Calculations on the Fe-Ni compound Fe2Ni5 (#15) with r²SCAN yield a minimum atomic pair distance r_min of 2.441 angstrom.
With HISS, we obtain for the (001) surface of Ti3B3N (Cmcm) (7.5 Å film) an electron work function of 3.8 eV.
With LDA+U, we obtain for a substitutional rhenium impurity at the bismuth site in zircon-type BiVO4 (1 out of 6) a net μ_spin per cell of 2 Bohr magnetons and a maximum spin magnetic moment on a single atom of 1.346 Bohr magnetons.
Calculations on the Sc-Rh-Pd compound Sc5RhPd4 (#123) with BEEF-vdW yield a DOS near E_F (about ±0.4 eV) of 0.727 states/eV per atom.
Calculations on the (110) surface of Pt3Au (Pmmm) (6.9 Å film) with r²SCAN yield a surface energy σ of 1.5 J/m2.
With r2SCAN+D3(BJ), we obtain for a substitutional tin impurity at the arsenic site in Zn3AsCl3 (#6) (1 out of 4) a net μ_spin per cell of 0.926 Bohr magnetons and a maximum spin magnetic moment on a single atom of 0.141 Bohr magnetons.
With GGA-PBEsol, we obtain for a thin film exposing the (100) face of NbFe4B2 (niobium iron boride) (approximately 8 Å thick, indexed in the unit cell of the ordered structure) a net magnetization of 0.5 μB per atom.
With r2SCAN+D3(BJ), we obtain for SnTiS2Se2 (#2) an atomic volume of 23 Å3/atom.
Calculations on neutral tin on the platinum site in Pt-Pd-Sn compound PtPdSn4 (#123) (pure-element reservoirs, 24-atom supercell) with r²SCAN yield a ΔE_f of 2.9 eV.
With GGA-PBEsol, we obtain for the (11-20) surface of Rb3OI (P63/mmc) (7.7 Å film) a surface energy σ of 0.1 J/m2.
Calculations on a substitutional aluminum impurity at the silicon site (site 2 of 4) in ordered Sn0.4Ge0.2Si0.4 (#1) (1 out of 12) with LDA (remark: doubtful: it includes the strain energy of another functional's geometry) yield an energy of substitution of 0.3 eV.
Calculations on ordered CuTe0.5Se1.5 (#9) with GGA-PBEsol yield a lowest ω_opt(Γ) (< 0 if imaginary) of 35.08 cm^-1.